Relaxed structures from a DFT study of these cases:
- an O vacancy with added S near the interface of orthorhombic Hf0.5Zr0.5O2(100) on amorphous SiO2
- an O vacancy near the interface of orthorhombic Hf0.5Zr0.5O2(100) on amorphous SiO2

They can include metastable forms and reference structures, such as a clean host or a free molecule. Learned potentials proposed many of the starting structures, and made any amorphous part.

A periodic cell (Hf25O173SSi37Zr25), relaxed in HSE06:
261
Lattice="11.3069 0 0 0.0483 11.343 0 0 0 25.8547" pbc="T T T"
O 9.686 7.994 0.043
O 11.207 10.255 0.056
O 6.753 1.059 0.154
O 2.886 6.008 0.183
O 4.956 7.645 0.244
O 9.318 1.875 0.266
O 0.338 6.782 0.349
O 7.266 8.845 0.264
O 4.912 4.138 0.401
O 2.454 10.929 0.394
Zr 9.117 4.12 0.943
Zr 2.416 1.831 0.964
Hf 1.094 4.97 0.952
Hf 3.563 9.307 1.088
Zr 11.296 8.6 1.217
Zr 4.654 5.836 1.307
Zr 6.838 10.694 1.277
Hf 10.461 0.601 1.435
Hf 5.92 2.777 1.35
Hf 8.228 7.399 1.416
O 8.793 10.742 1.749
O 4.248 1.615 1.787
O 10.911 3.703 1.836
O 6.592 6.205 1.879
O 1.859 8.46 1.904
O 7.691 3.324 2.418
O 2.016 3.406 2.441
O 5.328 10.089 2.41
O 0.931 1.089 2.465
O 8.89 5.607 2.586
O 9.911 7.927 2.577
O 6.482 1.022 2.731
O 3.214 5.584 2.667
O 4.153 7.918 2.671
O 11.028 10.232 2.694
O 0.711 6.138 2.944
O 5.297 4.039 2.995
O 7.49 8.685 2.968
O 3.02 10.741 3.029
O 9.793 1.628 3.099
Zr 4.604 0.509 3.614
Zr 0.258 2.846 3.612
Zr 7.06 5.112 3.648
Zr 2.42 7.319 3.621
Zr 9.267 9.692 3.729
Hf 7.953 1.806 4.011
Hf 3.431 4.072 4.014
Hf 10.306 6.295 4.017
Hf 5.651 8.586 3.966
Hf 1.26 10.879 3.984
O 3.507 1.983 4.462
O 10.344 4.237 4.515
O 5.84 6.53 4.475
O 1.262 8.795 4.508
O 8.1 11.101 4.522
O 0.513 1.281 5.034
O 7.305 3.55 5.048
O 5.064 10.339 5.023
O 2.758 5.808 5.117
O 9.574 8.091 5.059
O 1.683 3.546 5.22
O 8.476 5.818 5.215
O 6.188 1.286 5.317
O 3.958 8.07 5.271
O 10.719 10.374 5.265
O 9.175 2.016 5.747
O 4.696 4.258 5.703
O 0.189 6.528 5.713
O 6.972 8.822 5.663
O 2.473 11.087 5.715
Zr 2.306 1.798 6.279
Zr 9.115 4.071 6.286
Zr 4.572 6.334 6.28
Zr 0.08 8.628 6.265
Zr 6.846 10.883 6.28
Hf 10.37 0.625 6.608
Hf 5.863 2.867 6.644
Hf 1.366 5.129 6.65
Hf 8.117 7.422 6.58
Hf 3.641 9.672 6.61
O 6.421 6.245 7.114
O 1.924 8.539 7.124
O 4.131 1.752 7.175
O 10.945 3.976 7.159
O 8.679 10.832 7.161
O 0.826 1.136 7.614
O 9.891 7.955 7.633
O 5.396 10.226 7.63
O 7.63 3.427 7.705
O 3.146 5.656 7.675
O 8.77 5.685 7.824
O 11.055 10.216 7.811
O 1.989 3.391 7.911
O 4.259 7.976 7.879
O 6.51 1.152 7.951
O 0.757 6.27 8.336
O 7.515 8.567 8.314
O 9.77 1.741 8.414
O 5.262 3.956 8.402
O 3.054 10.818 8.365
Zr 4.722 0.636 8.947
Zr 0.184 2.863 8.935
Zr 6.948 5.212 8.899
Zr 2.491 7.436 8.872
Zr 9.232 9.734 8.854
Hf 10.198 6.41 9.159
Hf 1.216 10.856 9.178
Hf 7.916 1.915 9.321
Hf 3.451 4.002 9.318
Hf 5.702 8.684 9.275
O 5.701 6.59 9.696
O 1.236 8.797 9.657
O 10.327 4.345 9.796
O 8.268 11.255 9.947
O 3.521 1.963 9.953
O 0.624 1.24 10.166
O 2.757 5.809 10.22
O 9.579 8.149 10.215
O 5.158 10.447 10.202
O 10.698 10.388 10.315
O 7.297 3.701 10.39
O 8.424 5.947 10.385
O 6.178 1.439 10.596
O 1.62 3.557 10.564
O 3.886 8.174 10.584
O 6.974 8.912 10.947
O 11.328 6.557 10.975
O 9.111 2.193 11.113
O 4.645 4.273 11.062
O 2.291 10.87 11.158
Zr 0.077 8.671 11.41
Zr 9.07 4.251 11.482
Zr 4.469 6.373 11.453
Hf 9.867 0.378 11.638
Zr 2.166 1.59 11.585
Zr 6.683 10.931 11.645
Hf 1.263 5.237 11.691
Hf 8.203 7.521 11.819
Hf 5.976 3.023 12.081
O 6.387 6.302 12.162
O 1.739 8.25 12.3
Hf 3.298 9.465 12.308
O 10.921 4.053 12.406
O 8.391 11.004 12.566
O 2.857 5.933 12.789
O 10.874 10.22 12.842
O 9.866 8.086 12.872
O 3.537 1.088 12.967
O 8.8 5.771 12.966
O 6.129 1.228 13.105
O 5.113 10.385 13.057
S 0.219 1.382 13.204
O 2.095 3.379 13.206
O 7.547 3.756 13.228
O 4.624 7.641 13.23
O 7.282 8.217 13.529
O 4.725 3.454 13.595
Si 6.12 7.151 13.592
Si 0.45 3.517 13.719
Si 4.82 0.509 13.769
O 0.819 5.327 13.94
Si 10.247 9.23 13.975
Si 7.882 5.11 14.15
O 2.693 9.786 14.19
Si 3.338 3.514 14.35
Si 2.269 6.011 14.345
O 6.541 5.944 14.627
O 0.222 8.741 14.8
O 3.136 4.915 15.134
O 9.131 9.574 15.091
O 0.033 3.191 15.218
O 2.308 7.358 15.185
Si 1.786 8.905 15.169
O 4.794 0.662 15.398
O 2.94 2.383 15.442
O 8.806 5.019 15.475
O 0.439 0.464 16.063
Si 11.198 1.967 16.28
Si 4.141 1.822 16.363
O 9.605 1.797 16.547
O 5.096 3.134 16.543
O 9.559 7.394 16.498
Si 9.2 8.98 16.614
O 1.712 9.566 16.663
Si 9.436 5.805 16.764
Si 0.538 10.579 17.14
O 10.816 5.076 17.204
O 7.508 3.106 17.341
O 10.409 9.808 17.329
O 7.776 9.158 17.418
O 0.6 2.663 17.56
Si 8.746 2.23 17.841
Si 6.043 3.583 17.771
O 3.682 1.399 17.863
O 8.563 5.606 18.084
O 6.052 5.157 18.179
Si 11.079 3.86 18.261
O 0.878 11.306 18.544
O 8.188 0.924 18.598
O 9.702 3.15 18.779
Si 7.069 8.944 18.89
Si 7.295 5.837 19.01
O 5.565 2.73 19.055
O 5.459 9.097 19.194
Si 4.239 1.855 19.338
O 7.279 7.408 19.301
O 0.634 4.361 19.491
O 1.325 6.921 19.755
Si 8.469 0.093 19.95
O 7.796 9.996 19.878
Si 0.319 10.937 20.009
O 4.666 0.538 20.14
O 0.527 9.357 20.108
O 10.079 11.255 20.158
O 3.293 2.687 20.376
O 7.456 5.097 20.429
O 3.087 8.792 20.442
Si 1.185 5.476 20.466
Si 1.565 8.268 20.619
Si 4.695 8.834 20.623
O 2.651 5.116 20.994
O 1.016 0.412 21.165
O 7.956 0.954 21.193
O 5.093 4.345 21.235
Si 3.579 3.9 21.448
O 5.178 7.477 21.367
Si 4.693 0.189 21.723
Si 6.591 4.638 21.709
O 0.195 5.583 21.739
O 5.095 9.969 21.711
O 1.106 7.991 22.153
O 7.255 3.294 22.282
O 3.279 0.434 22.406
Si 7.251 1.694 22.407
O 5.755 1.102 22.524
Si 1.704 0.641 22.588
O 6.499 5.797 22.837
Si 0.468 6.686 22.889
Si 5.463 7.042 22.903
O 3.378 3.638 23.04
O 1.39 2.116 23.177
O 4.097 6.69 23.674
O 10.41 6.83 23.727
O 1.248 10.907 23.697
O 8.093 1.397 23.764
O 6.17 8.235 23.763
O 1.621 6.247 23.91
Si 2.506 2.836 24.147
Si 2.85 6.959 24.701
O 3.305 1.73 24.99
O 2.684 8.484 25.197
Si 7.941 1.897 25.269
Si 10.194 6.457 25.302
Si 5.883 8.677 25.271
Si 1.151 11.092 25.281
O 1.871 3.576 25.5
O 10.686 4.809 25.532
O 7.456 3.397 25.637
O 5.215 10.101 25.658
O 0.595 1.214 25.797
O 8.648 5.902 25.837

A periodic cell (Hf25O173SSi37Zr25, charge -1, net moment 1 μB), relaxed in HSE06:
261
Lattice="11.3069 0 0 0.0483 11.343 0 0 0 25.8547" pbc="T T T"
O 9.691 8.001 0.047
O 11.212 10.258 0.053
O 6.755 1.067 0.155
O 2.893 6.017 0.17
O 4.962 7.65 0.239
O 9.321 1.883 0.26
O 0.35 6.797 0.341
O 7.27 8.856 0.261
O 4.915 4.149 0.396
O 2.456 10.941 0.391
Zr 2.412 1.84 0.972
Zr 9.12 4.132 0.951
Hf 1.102 4.99 0.978
Hf 3.566 9.326 1.106
Zr 11.301 8.607 1.225
Zr 4.656 5.846 1.31
Zr 6.842 10.703 1.287
Hf 10.461 0.609 1.44
Hf 5.917 2.789 1.354
Hf 8.228 7.407 1.419
O 8.796 10.754 1.744
O 4.248 1.622 1.78
O 10.913 3.71 1.837
O 6.596 6.211 1.874
O 1.865 8.464 1.9
O 7.691 3.329 2.418
O 2.014 3.41 2.438
O 5.328 10.091 2.411
O 0.934 1.093 2.462
O 8.891 5.614 2.582
O 9.912 7.933 2.579
O 6.477 1.029 2.732
O 3.197 5.586 2.651
O 4.158 7.917 2.666
O 11.028 10.24 2.69
O 0.707 6.143 2.934
O 5.294 4.055 2.984
O 7.492 8.697 2.96
O 3.022 10.739 3.014
O 9.793 1.634 3.095
Zr 4.603 0.514 3.622
Zr 0.257 2.851 3.622
Zr 2.428 7.326 3.631
Zr 7.064 5.117 3.654
Zr 9.274 9.697 3.74
Hf 7.952 1.811 4.021
Hf 3.43 4.079 4.015
Hf 10.307 6.3 4.026
Hf 5.657 8.59 3.971
Hf 1.261 10.885 3.988
O 3.507 1.992 4.442
O 10.344 4.241 4.511
O 5.844 6.535 4.467
O 1.258 8.8 4.494
O 8.101 11.104 4.516
O 0.514 1.286 5.031
O 7.302 3.557 5.046
O 5.067 10.344 5.021
O 2.761 5.812 5.111
O 9.574 8.096 5.059
O 1.682 3.551 5.207
O 8.482 5.82 5.212
O 6.2 1.29 5.317
O 3.958 8.072 5.256
O 10.724 10.381 5.26
O 9.178 2.019 5.74
O 4.694 4.262 5.691
O 0.195 6.534 5.702
O 6.975 8.823 5.656
O 2.48 11.09 5.696
Zr 2.307 1.805 6.286
Zr 9.112 4.071 6.301
Zr 4.573 6.34 6.288
Zr 0.086 8.634 6.273
Zr 6.851 10.889 6.289
Hf 10.373 0.633 6.626
Hf 8.117 7.421 6.589
Hf 3.643 9.677 6.612
Hf 5.855 2.875 6.655
Hf 1.365 5.128 6.655
O 4.147 1.73 7.13
O 6.425 6.24 7.1
O 1.933 8.533 7.104
O 10.941 3.984 7.155
O 8.683 10.831 7.159
O 0.834 1.143 7.609
O 9.9 7.947 7.631
O 5.407 10.224 7.629
O 7.628 3.425 7.707
O 3.143 5.667 7.675
O 8.761 5.685 7.823
O 11.061 10.215 7.798
O 1.998 3.397 7.881
O 4.274 7.975 7.856
O 6.516 1.157 7.963
O 0.755 6.252 8.329
O 7.524 8.569 8.303
O 3.057 10.813 8.335
O 9.759 1.743 8.406
O 5.248 3.973 8.385
Zr 9.249 9.716 8.846
Zr 4.716 0.645 8.95
Zr 6.936 5.202 8.908
Zr 2.505 7.424 8.873
Zr 0.202 2.871 8.957
Hf 10.203 6.38 9.167
Hf 1.233 10.845 9.202
Hf 7.92 1.917 9.338
Hf 5.707 8.699 9.273
Hf 3.421 4.017 9.351
O 1.206 8.751 9.62
O 5.723 6.609 9.674
O 3.53 1.996 9.844
O 10.261 4.312 9.787
O 8.297 11.258 9.955
O 0.586 1.236 10.146
O 9.579 8.129 10.212
O 5.154 10.455 10.216
O 2.755 5.844 10.253
O 10.706 10.344 10.296
O 7.299 3.689 10.405
O 8.411 5.939 10.388
O 1.563 3.622 10.525
O 3.903 8.194 10.529
O 6.174 1.439 10.625
O 6.988 8.928 10.939
O 4.676 4.307 11.034
O 11.303 6.504 10.974
O 9.129 2.178 11.14
O 2.298 10.779 11.066
Zr 4.474 6.407 11.437
Zr 0.106 8.606 11.398
Zr 9.062 4.239 11.487
Hf 9.843 0.329 11.591
Zr 2.185 1.619 11.553
Zr 6.661 10.943 11.673
Hf 1.28 5.283 11.837
Hf 8.214 7.516 11.808
Hf 5.909 3.043 12.118
O 6.392 6.337 12.157
O 1.802 8.196 12.255
Hf 3.307 9.5 12.265
O 10.909 3.997 12.492
O 8.375 11.024 12.577
O 3.028 5.871 12.83
O 10.832 10.124 12.789
O 9.89 7.994 12.89
O 3.499 1.075 12.993
O 8.772 5.749 12.962
O 6.093 1.26 13.146
O 5.116 10.407 13.081
S 0.28 1.078 13.227
O 4.645 7.734 13.18
O 1.97 3.461 13.256
O 7.473 3.768 13.259
O 7.306 8.247 13.519
Si 0.36 3.068 13.571
O 4.616 3.51 13.61
Si 6.12 7.207 13.569
Si 4.78 0.529 13.789
O 0.823 5.876 13.776
Si 10.269 9.152 13.969
Si 7.834 5.13 14.147
O 2.638 9.907 14.12
Si 2.294 6.193 14.315
Si 3.23 3.623 14.379
O 6.509 5.998 14.619
O 0.264 8.751 14.812
O 11.291 3.158 15.116
O 9.158 9.556 15.076
O 2.97 4.999 15.184
O 2.507 7.519 15.194
Si 1.829 8.995 15.152
O 4.745 0.702 15.423
O 2.887 2.456 15.461
O 8.743 5.042 15.487
O 0.394 0.506 16.07
Si 11.159 2.011 16.26
Si 4.096 1.883 16.357
O 9.57 1.849 16.547
O 5.07 3.183 16.549
O 9.55 7.411 16.509
Si 9.207 8.997 16.607
O 1.734 9.661 16.649
Si 9.41 5.822 16.75
Si 0.528 10.623 17.137
O 10.793 5.095 17.176
O 10.412 9.825 17.33
O 7.483 3.139 17.371
O 7.779 9.189 17.412
O 0.583 2.719 17.516
Si 6.015 3.624 17.777
O 3.645 1.461 17.867
Si 8.729 2.269 17.853
O 8.56 5.626 18.092
Si 11.066 3.899 18.244
O 6.037 5.2 18.183
O 0.802 0.013 18.546
O 8.189 0.954 18.607
O 9.702 3.18 18.784
Si 7.067 8.971 18.879
Si 7.289 5.866 19.009
O 5.534 2.778 19.065
O 5.455 9.119 19.183
Si 4.212 1.896 19.338
O 7.283 7.439 19.299
O 0.63 4.398 19.47
O 1.323 6.951 19.748
O 7.783 10.025 19.875
Si 8.461 0.117 19.955
Si 0.309 10.969 20.01
O 4.649 0.573 20.129
O 0.539 9.391 20.094
O 10.066 11.263 20.178
O 3.274 2.716 20.395
O 7.442 5.125 20.429
O 3.089 8.811 20.447
Si 1.179 5.505 20.457
Si 1.564 8.295 20.616
Si 4.699 8.859 20.617
O 2.643 5.145 20.992
O 1.002 0.442 21.17
O 7.944 0.979 21.196
O 5.08 4.376 21.251
O 5.189 7.507 21.364
Si 3.565 3.93 21.462
Si 4.682 0.22 21.712
Si 6.583 4.666 21.712
O 0.188 5.611 21.729
O 5.098 10.003 21.696
O 1.088 8.02 22.144
O 7.248 3.32 22.279
O 3.269 0.452 22.397
Si 7.24 1.721 22.41
O 5.74 1.136 22.515
Si 1.696 0.665 22.593
O 6.503 5.828 22.837
Si 0.466 6.708 22.886
Si 5.465 7.072 22.903
O 3.36 3.669 23.05
O 1.383 2.139 23.179
O 4.097 6.713 23.662
O 10.41 6.84 23.728
O 1.245 10.924 23.696
O 8.081 1.418 23.763
O 6.167 8.266 23.76
O 1.629 6.274 23.892
Si 2.496 2.856 24.159
Si 2.853 6.979 24.7
O 3.299 1.742 24.984
O 2.692 8.503 25.194
Si 7.94 1.909 25.275
Si 10.2 6.466 25.307
Si 5.883 8.693 25.276
Si 1.151 11.1 25.284
O 1.868 3.589 25.512
O 10.693 4.823 25.541
O 7.457 3.409 25.638
O 5.216 10.115 25.665
O 0.594 1.222 25.796
O 8.652 5.911 25.833

A periodic cell (Hf25O173SSi37Zr25, charge -1, net moment 1 μB), relaxed in HSE06:
261
Lattice="11.3069 0 0 0.0483 11.343 0 0 0 25.8547" pbc="T T T"
O 6.756 1.073 0.147
O 9.689 8.012 0.053
O 11.211 10.265 0.059
O 2.894 6.022 0.186
O 4.961 7.654 0.247
O 9.322 1.89 0.261
O 7.269 8.862 0.263
O 4.919 4.159 0.392
O 0.345 6.804 0.353
O 2.456 10.945 0.398
Zr 2.412 1.848 0.975
Zr 9.118 4.14 0.95
Hf 1.1 4.993 0.971
Hf 3.567 9.329 1.107
Zr 11.297 8.616 1.233
Hf 5.919 2.796 1.349
Zr 4.657 5.848 1.319
Zr 6.84 10.712 1.283
Hf 10.459 0.617 1.442
Hf 8.227 7.418 1.425
O 8.793 10.761 1.744
O 4.248 1.634 1.782
O 10.911 3.719 1.836
O 6.596 6.221 1.877
O 1.863 8.475 1.902
O 7.688 3.34 2.414
O 2.012 3.422 2.436
O 5.326 10.103 2.41
O 0.931 1.105 2.466
O 8.89 5.624 2.585
O 9.909 7.944 2.585
O 6.478 1.039 2.725
O 3.199 5.598 2.66
O 4.153 7.931 2.675
O 11.024 10.251 2.696
O 0.705 6.155 2.941
O 5.291 4.067 2.981
O 7.488 8.706 2.965
O 3.02 10.754 3.023
O 9.79 1.645 3.095
Zr 4.604 0.527 3.623
Zr 0.253 2.863 3.622
Zr 2.421 7.336 3.634
Zr 7.061 5.13 3.656
Zr 9.267 9.709 3.744
Hf 7.949 1.822 4.017
Hf 3.427 4.09 4.017
Hf 10.304 6.313 4.03
Hf 5.652 8.603 3.976
Hf 1.259 10.895 3.992
O 3.502 2.002 4.446
O 10.338 4.253 4.51
O 5.841 6.547 4.468
O 1.255 8.812 4.5
O 8.093 11.117 4.515
O 0.508 1.298 5.034
O 7.298 3.567 5.042
O 5.059 10.357 5.023
O 2.754 5.824 5.111
O 9.568 8.109 5.064
O 1.678 3.564 5.208
O 8.476 5.833 5.217
O 6.186 1.303 5.307
O 3.957 8.085 5.27
O 10.72 10.392 5.264
O 9.171 2.03 5.738
O 4.69 4.276 5.693
O 0.189 6.547 5.709
O 6.969 8.838 5.661
O 2.471 11.103 5.708
Zr 2.3 1.82 6.287
Zr 9.108 4.084 6.299
Zr 4.563 6.351 6.293
Zr 0.078 8.649 6.28
Zr 6.839 10.904 6.292
Hf 10.366 0.642 6.624
Hf 5.852 2.883 6.649
Hf 8.111 7.439 6.593
Hf 3.635 9.69 6.622
Hf 1.364 5.143 6.657
O 4.132 1.754 7.144
O 10.939 3.993 7.148
O 6.413 6.26 7.11
O 1.926 8.541 7.108
O 8.676 10.839 7.15
O 0.828 1.159 7.618
O 9.891 7.965 7.632
O 5.397 10.235 7.632
O 7.62 3.445 7.698
O 3.135 5.686 7.666
O 8.758 5.704 7.826
O 11.051 10.236 7.812
O 6.5 1.172 7.941
O 1.994 3.41 7.887
O 4.257 7.993 7.883
O 0.751 6.269 8.336
O 7.51 8.575 8.316
O 9.752 1.759 8.392
O 5.246 3.977 8.392
O 3.045 10.824 8.351
Zr 0.19 2.878 8.944
Zr 6.932 5.226 8.909
Zr 2.49 7.439 8.879
Zr 9.229 9.746 8.864
Zr 4.702 0.656 8.957
Hf 10.193 6.422 9.166
Hf 1.218 10.874 9.211
Hf 7.91 1.924 9.318
Hf 5.695 8.704 9.289
Hf 3.441 3.98 9.357
O 1.2 8.775 9.62
O 5.701 6.613 9.699
O 10.286 4.352 9.779
O 3.505 1.974 9.888
O 8.248 11.263 9.915
O 0.544 1.258 10.172
O 2.767 5.832 10.234
O 9.579 8.157 10.216
O 5.15 10.467 10.217
O 10.686 10.387 10.316
O 7.287 3.713 10.383
O 8.415 5.963 10.389
O 1.564 3.615 10.512
O 6.176 1.455 10.599
O 3.896 8.2 10.594
O 11.326 6.565 10.975
O 6.978 8.922 10.953
O 9.099 2.204 11.102
O 4.663 4.301 11.064
O 2.22 10.768 11.104
Zr 0.108 8.686 11.407
Zr 9.064 4.257 11.472
Zr 4.466 6.403 11.471
Hf 9.918 0.416 11.635
Zr 6.695 10.943 11.65
Zr 2.097 1.589 11.667
Hf 1.264 5.25 11.695
Hf 8.209 7.533 11.823
Hf 5.953 3.024 12.077
O 6.396 6.313 12.164
O 1.764 8.238 12.299
Hf 3.281 9.531 12.308
O 10.913 4.087 12.408
O 8.418 11.024 12.537
O 2.868 5.918 12.805
O 10.913 10.239 12.848
O 9.877 8.11 12.866
O 3.459 0.873 13.019
O 8.803 5.775 12.967
O 6.079 1.216 13.095
O 5.173 10.325 13.084
O 2.066 3.387 13.232
O 7.535 3.756 13.231
S 0.12 1.439 13.291
O 4.629 7.615 13.267
O 7.3 8.207 13.549
O 4.686 3.403 13.592
Si 6.131 7.145 13.602
Si 0.421 3.547 13.742
Si 4.808 0.445 13.782
O 0.81 5.358 13.947
Si 10.264 9.251 13.967
Si 7.888 5.107 14.145
O 2.693 9.773 14.215
Si 3.309 3.505 14.357
Si 2.272 6.01 14.354
O 6.551 5.934 14.637
O 0.22 8.741 14.813
O 9.145 9.596 15.085
O 3.127 4.905 15.151
O 2.305 7.347 15.214
Si 1.785 8.893 15.184
O 0.097 3.263 15.283
O 4.81 0.639 15.416
O 2.938 2.365 15.452
O 8.824 5.022 15.471
O 0.466 0.487 16.095
Si 11.228 1.997 16.289
Si 4.148 1.806 16.357
O 9.628 1.828 16.543
O 5.1 3.123 16.54
O 9.559 7.409 16.502
Si 9.207 8.998 16.603
O 1.707 9.56 16.68
Si 9.44 5.817 16.758
O 10.816 5.099 17.231
Si 0.546 10.589 17.15
O 7.51 3.11 17.337
O 10.408 9.828 17.335
O 7.779 9.175 17.41
O 0.6 2.668 17.604
Si 8.757 2.244 17.832
Si 6.043 3.583 17.763
O 3.691 1.399 17.867
O 8.551 5.618 18.069
O 6.043 5.159 18.171
Si 11.074 3.875 18.278
O 8.206 0.931 18.587
O 0.887 11.302 18.563
O 9.691 3.169 18.788
Si 7.071 8.96 18.879
Si 7.285 5.848 18.995
O 5.571 2.739 19.056
O 5.461 9.121 19.196
Si 4.243 1.865 19.337
O 7.264 7.42 19.285
O 0.618 4.379 19.516
O 1.331 6.938 19.769
Si 8.472 0.106 19.945
O 7.803 10.007 19.871
Si 0.319 10.947 20.023
O 4.671 0.553 20.147
O 0.518 9.367 20.135
O 10.079 11.271 20.174
O 3.297 2.7 20.375
O 7.45 5.117 20.42
O 3.09 8.816 20.445
Si 1.183 5.494 20.481
Si 1.571 8.285 20.633
Si 4.7 8.856 20.626
O 2.65 5.125 21.001
O 1.016 0.426 21.176
O 7.944 0.969 21.183
O 5.091 4.36 21.235
O 5.18 7.497 21.369
Si 3.579 3.91 21.452
Si 4.695 0.208 21.73
Si 6.591 4.657 21.702
O 5.1 9.988 21.718
O 0.196 5.608 21.755
O 1.125 8.008 22.169
O 7.258 3.312 22.27
O 3.281 0.451 22.41
Si 7.253 1.713 22.404
O 5.756 1.123 22.53
Si 1.706 0.659 22.599
O 6.503 5.816 22.829
Si 0.478 6.707 22.907
Si 5.465 7.06 22.906
O 3.38 3.647 23.042
O 1.39 2.135 23.18
O 4.1 6.702 23.673
O 10.417 6.857 23.737
O 1.251 10.923 23.704
O 8.098 1.419 23.758
O 6.17 8.252 23.766
O 1.631 6.26 23.918
Si 2.505 2.853 24.157
Si 2.859 6.977 24.71
O 3.303 1.743 24.992
O 2.696 8.503 25.197
Si 7.945 1.914 25.269
Si 10.199 6.477 25.313
Si 5.883 8.692 25.278
Si 1.153 11.105 25.29
O 1.873 3.595 25.505
O 10.691 4.831 25.539
O 7.461 3.415 25.631
O 5.215 10.116 25.661
O 0.595 1.228 25.798
O 8.651 5.921 25.837
